- P diffusion along the coincidence interface of Rh(111) with N-terminated WC-type TaN(0001), matched at 16:13 surface cells, rotated by 13.9°, TaN strained by 1.5% and 1.5%: r2SCAN (remark: this method missed its lab check; an idealized interface) migration barrier of the P_Rh–V_Rh complex in the [-101] direction 1.29 eV, migration barrier of the P_Rh–V_Rh complex in the [1-21] direction 1.29 eV